transition-state theory on r2SCAN+rVV10 gives the reaction [C4H9O3P]H* + Ru(EtCp)2 → [C4H9O3P]Ru(EtCp)* + EtCpH (Ru(EtCp)2 = bis(ethylcyclopentadienyl)ruthenium) at a full inhibitor layer of butylphosphonic acid (bound by BuPO3H2 → PC4H10O3* + ½ H2; 5.4 per nm²) on clean Co(0001) (1.47 nm² supercell, gas pressure 10 Pa) (remark: not checked against measurements; from a constrained structure, not a true saddle; with estimated vibrations) a log10 of the prefactor of the reaction from the adsorbed state in s⁻¹ (250 °C) of 13.1 and a log10 of the rate constant of the reaction from the adsorbed state in s⁻¹ (250 °C) of -58.4.
transition-state theory on r2SCAN+rVV10 gives the reaction HfCl4 → HfCl3* + Cl* (opening one of the surface's Si-Si bonds) on Si-OH/Ge-H-terminated Si<sub>0.5</sub>Ge<sub>0.5</sub>(100), every dimer having OH on its Si and H on its Ge, on alternate sides of the row (1.22 nm² supercell, gas pressure 10 Pa) (remark: this method missed its lab check on sticking probabilities; a lower path may exist; one random arrangement of the alloy; with estimated vibrations) a log10 of the prefactor of the reaction from the adsorbed state in s⁻¹ (250 °C) of 12.8 and a log10 of the rate constant of the reaction from the adsorbed state in s⁻¹ (250 °C) of -13.3.
transition-state theory on r2SCAN+rVV10 predicts that the reaction [C6H5N]H* + Ru(EtCp)(NC4H4) → [C6H5N]Ru(NC4H4)* + EtCpH (Ru(EtCp)(NC4H4) = (ethylcyclopentadienyl)(pyrrolyl)ruthenium) at a full inhibitor layer of aniline (bound by aniline → C6H6N* + ½ H2; 4.5 per nm²), less one molecule per cell, on clean (100) surface of TiN (1.78 nm² supercell, gas pressure 10 Pa) (remark: not checked against measurements; from a constrained structure, not a true saddle; with estimated vibrations) has a log10 of the prefactor of the reaction from the adsorbed state in s⁻¹ (250 °C) of 13.1 and a log10 of the rate constant of the reaction from the adsorbed state in s⁻¹ (250 °C) of -16.7.
transition-state theory on r2SCAN+rVV10 predicts that the reaction O-[C4H12NSi]* + MoO2(acac)2 → O-MoO(acac)2(O[C4H12NSi])* (MoO2(acac)2 = bis(acetylacetonato)dioxomolybdenum) at a full inhibitor layer of bis(dimethylamino)dimethylsilane (bound by SiMe2(NMe2)2 + H* → SiC4H12N* + C2H7N; 1.8 per nm²) on amorphous Al<sub>2</sub>O<sub>3</sub> film surface with an areal OH density of 7.2/nm² (1.11 nm² supercell, gas pressure 10 Pa) (remark: not checked against measurements; crowded by its periodic images; one patch of a glass that a learned potential made; the slab has a lower form; with estimated vibrations) has a log10 of the prefactor of the reaction from the adsorbed state in s⁻¹ (250 °C) of 10.1 and a log10 of the rate constant of the reaction from the adsorbed state in s⁻¹ (250 °C) of -13.9.
transition-state theory on r2SCAN+rVV10 predicts that the reaction HfCl4 → HfCl3* + Cl* at a full inhibitor layer of pinacolborane (bound by HBpin → BC6H12O2* + ½ H2; 2.7 per nm²), less one molecule per cell, on clean W(110) (1.48 nm² supercell, gas pressure 10 Pa) (remark: not checked against measurements; the inhibitors move aside, over an unknown barrier; with estimated vibrations) has a log10 of the prefactor of the reaction from the adsorbed state in s⁻¹ (250 °C) of 13.1 and a log10 of the rate constant of the reaction from the adsorbed state in s⁻¹ (250 °C) of 10.8.
transition-state theory on r2SCAN+rVV10 predicts that the reaction O-H* + Hf(NMe2)4 → O-Hf(NMe2)3* + HNMe2 (Hf(NMe2)4 = tetrakis(dimethylamido)hafnium) at a full inhibitor layer of phenylphosphonic acid (bound by PhPO3H2 + OH* → PC6H5O3* + H* + H2O; 3.3 per nm²) on amorphous HfO<sub>2</sub> film surface with an areal OH density of 6.7/nm² (1.19 nm² supercell, gas pressure 10 Pa) (remark: not checked against measurements; a lower path may exist; one patch of a glass that a learned potential made; with estimated vibrations) has a log10 of the prefactor of the reaction from the adsorbed state in s⁻¹ (250 °C) of 9.9 and a log10 of the rate constant of the reaction from the adsorbed state in s⁻¹ (250 °C) of -15.4.
transition-state theory on r2SCAN+rVV10 gives the reaction Co(iPr-amd)2 → Co(iPr-amd)* + iPr-amd* (Co(iPr-amd)2 = bis(N,N'-diisopropylacetamidinato)cobalt) on bare Ru(0001) (1.57 nm² cell, gas at 10 Pa) (remark: this method missed its lab check on sticking probabilities; a higher saddle may lie on the way; crowded by its periodic images; the adsorbed molecule has a nearly broken bond; with estimated vibrations) a log10 of the prefactor of the reaction from the adsorbed state in s⁻¹ (250 °C) of 15.3 and a log10 of the rate constant of the reaction from the adsorbed state in s⁻¹ (250 °C) of 9.5.
transition-state theory on r2SCAN+rVV10 predicts that the reaction O-H* + Ru(tmm)(CO)3 → O-Ru(CO)3(tmm·H)* (Ru(tmm)(CO)3 = tricarbonyl(trimethylenemethane)ruthenium) at a full inhibitor layer of 3-hexyne (bound by hexyne + H* → C6H11*; 2.8 per nm²), less one molecule per cell, on native cobalt oxide, modelled as wurtzite CoO(0001) with 5.7 bridging OH/nm² (1.40 nm² supercell, gas pressure 10 Pa) (remark: not checked against measurements; with estimated vibrations) has a log10 of the prefactor of the reaction from the adsorbed state in s⁻¹ (250 °C) of 12.9 and a log10 of the rate constant of the reaction from the adsorbed state in s⁻¹ (250 °C) of 0.6.
transition-state theory on r2SCAN+rVV10 predicts that the reaction CoCp(CO)2 → Co(C5H5)(CO)* + CO* (CoCp(CO)2 = dicarbonyl(cyclopentadienyl)cobalt) at a full inhibitor layer of aniline (bound by aniline → C6H6N* + ½ H2; 5.4 per nm²) on clean Cu(111) (1.48 nm² supercell, gas pressure 10 Pa) (remark: not checked against measurements; a surface atom is drawn up, over an unknown barrier; from a constrained structure, not a true saddle; with estimated vibrations) has a log10 of the prefactor of the reaction from the adsorbed state in s⁻¹ (250 °C) of 12.6 and a log10 of the rate constant of the reaction from the adsorbed state in s⁻¹ (250 °C) of -19.7.
transition-state theory on r2SCAN+rVV10 predicts that the reaction F* + Hf(MeCp)2Me(OMe) → Me* + Hf(MeCp)2F(OMe) (Hf(MeCp)2Me(OMe) = methoxo(methyl)bis(methylcyclopentadienyl)hafnium) on amorphous SiO2 with 4.1 F per nm² (1.45 nm² cell, gas at 10 Pa) (remark: this method missed its lab check on sticking probabilities; a lower path may exist; one patch of a glass that a learned potential made; the adsorbed molecule has a nearly broken bond; the slab has a lower form; with estimated vibrations) has a log10 of the prefactor of the reaction from the adsorbed state in s⁻¹ (250 °C) of 13.1 and a log10 of the rate constant of the reaction from the adsorbed state in s⁻¹ (250 °C) of 0.6.
transition-state theory on r2SCAN+rVV10 gives the reaction [C6H5N]H* + Ru(EtCp)2 → [C6H5N]Ru(EtCp)* + EtCpH (Ru(EtCp)2 = bis(ethylcyclopentadienyl)ruthenium) at a full inhibitor layer of aniline (bound by aniline → C6H6N* + ½ H2; 3.9 per nm²), less one molecule per cell, on Mo(110) with a (2×1) overlayer of 0.5 ML O in threefold hollow sites (1.82 nm² supercell, gas pressure 10 Pa) (remark: not checked against measurements; from a constrained structure, not a true saddle; with estimated vibrations) a log10 of the prefactor of the reaction from the adsorbed state in s⁻¹ (250 °C) of 13.5 and a log10 of the rate constant of the reaction from the adsorbed state in s⁻¹ (250 °C) of -32.2.
transition-state theory on r2SCAN+rVV10 predicts that the reaction Ru(tmm)(CO)3 → Ru(tmm)(CO)2* + CO (Ru(tmm)(CO)3 = tricarbonyl(trimethylenemethane)ruthenium) at a full inhibitor layer of aniline (bound by aniline + OH* → C6H6N* + H2O; 3.3 per nm²) on hydroxylated hexagonal La<sub>2</sub>O<sub>3</sub>(0001) slab with a surface OH concentration of 10.0 nm⁻² (1.20 nm² supercell, gas pressure 10 Pa) (remark: not checked against measurements; from a constrained structure, not a true saddle; the slab has a lower form; the surface has many forms, and lower ones may exist; with estimated vibrations) has a log10 of the prefactor of the reaction from the adsorbed state in s⁻¹ (250 °C) of 12.3 and a log10 of the rate constant of the reaction from the adsorbed state in s⁻¹ (250 °C) of -24.3.